Calculated properties

formula & space group & case & functional & remark & effective mass of electrons [m_e] \\
\hline
Ca2OF2 & Cmmm & at 4.5 GPa & DFT (LDA) & - & 0.64 \\
GaB₂N₃ & R32 & - & DFT (LDA) & - & 0.79 \\
VAsO₅ & P1̄ & +3% equibiaxial strain in (001), other strain components zero & DFT (LDA) & doubtful & 4.41 \\
ZrTiCl8 & P2 & +1% biaxial strain in the (001) plane & DFT (LDA) & doubtful & 5.31 \\
MgSnZn2O4 & Cm & - & rev-vdW-DF2 & - & 0.24 \\
Mg2Zn3O5 & Cm & -1.5% biaxial strain in the (001) plane & AM05 & - & 0.25 \\
montroydite (HgO) & Pnma & +2.25% [001]/[100] shear strain & DFT-PBE & doubtful & 1.30 \\
Al₂GaBAs₄ & Cm & uniaxial strain ∥ [100]: +2.4% & DFT-r2SCAN & - & 0.18 \\
lead hafnium titanium oxide Pb₂HfTiO₆ & Amm2 & - & PBE+U & - & 0.30 \\
scandium indium gallium selenide Sc₂InGaSe₆ & R3 & +2% equibiaxial strain in (0001), other strain components zero & DFT-PBE & doubtful: the gap is so narrow that the bands may be inverted & 0.43 \\
Cu2AlGaO4 & P-3m1 & -1% biaxial strain in the (0001) plane & DFT-PBE & - & 0.53 \\
InGa2B3N6 & P3m1 & - & vdW-DF2 & - & 0.53 \\
SnGeSi4N8 & Pm & +3% biaxial strain in the (001) plane, other dimensions held & GFN1-xTB (tight binding) & - & 1.16 \\
cadmium zinc hafnium oxide CdZnHf₄O₁₀ & Amm2 & constrained to the CdZnGe₄O₁₀ lattice & DFT-r2SCAN & - & 0.50 \\
SnZn₂GeO₆ & R3 & uniaxial strain ∥ [0001]: -1% & DFT (LDA) & - & 0.22 \\
Na₄SSe & P4/mmm & +1% isotropic strain within the (001) plane & DFT (LDA) & - & 0.24 \\
Sn₂CSiO₈ & C2 & +1% isotropic strain within the (100) plane & mBJ & - & 0.82 \\
HfGe₄SiN₈ & C2/m & uniaxial strain ∥ [001]: -2.25% & DFT-PBEsol & - & 0.26 \\
Al₃B₅N₈ & Amm2 & - & r²SCAN+rVV10 & - & 0.52 \\
MgLi₂Sb₂O₇ & I4/mmm & - & DFT-PBE & - & 0.34 \\
sillimanite (Al₂SiO₅) & - & - & DFT-PBE & - & 0.42 \\
HfSi2O6 & C222 & - & DFT-r2SCAN & - & 0.56 \\
TiSi₄C₅ & R3m & -2% isotropic strain within the (0001) plane & DFT-PBEsol & - & 1.12 \\
lead bismuth niobium oxide Pb₂BiNbO₆ & Amm2 & - & optB86b-vdW & - & 0.58 \\
Bi₄O₄Cl₃Br & Amm2 & +3% isotropic strain within the (001) plane & vdW-DF2 & - & 0.41 \\
MoWS₃Se & P3m1 & - & DFT (LDA) & - & 0.56 \\
gallium aluminum nitride GaAl₂N₃ & P6₃mc & +1.8% [11̄00]/[0001] shear strain & DFT-PBE & - & 0.25 \\
magnesium zinc oxide MgZn₆O₇ & C2/m & constrained to the CdZn₆O₇ lattice & DFT-PBE & - & 0.17 \\
tungsten molybdenum oxide W₃MoO₁₂ & Cm & - & DFT-PBEsol & doubtful & 0.37 \\
half-Heusler HfCoBi & F-43m & - & DFT-r2SCAN & - & 1.38 \\
Mg3Be3Zn2S8 & C2/m & at 2 GPa & WC & - & 0.56 \\
InGa3Se3S & P3m1 & +1.5% uniaxial strain along [0001] & DFT (LDA) & - & 0.11 \\